Simulation summary

Calculations on Li on Ga's site next to Si on Ga's site in beta-Ga2O3 [C2/m] (charge 0, spin 1/2, on the Ga site with 4 O at a mean 1.84 Å and the Ga site with 4 O at a mean 1.84 Å, about C1 symmetry, nucleus: Ga with 6 O at 1.93 to 2.08 Å, 2.01 Å from the atom with the most spin) with HSE06 yield a ⁶⁹Ga quadrupole coupling constant of 10.5 MHz, an asymmetry of the EFG tensor of 0.88, a Voronoi atomic spin population ρ of -0.006 electrons, a net s-electron spin within the atom's projector augmented-wave sphere of -0.004 electrons and a Np↑ − Np↓ in the atom's PAW sphere of -0.007 electrons.
With HSE06, we obtain for the point defect Co_Ga in gallium nitride (charge +1, spin 5/2, about C3v symmetry, nucleus: Ga with 4 N at 1.94 to 1.96 Å, 5.2 Å from the atom with the most spin) a ⁶⁹Ga quadrupole coupling constant of 5.65 MHz, an asymmetry of the EFG tensor of 0.00, a Voronoi atomic spin population ρ of -0.001 electrons and a Np↑ − Np↓ in the atom's PAW sphere of -0.001 electrons.
With r2SCAN on HSE06 geometries, we obtain for a substitutional Tc impurity at the Ga site in IGZO (InGaZnO4) [P2/m] (Ga and Zn ordered in rows, charge 0, spin 2, about Cs symmetry, nucleus: Ga with 5 O at 1.91 to 2.02 Å, 3.15 Å from the atom with the most spin) a ⁶⁹Ga quadrupole coupling constant of 14.2 MHz and a Voronoi atomic spin population ρ of 0.008 electrons.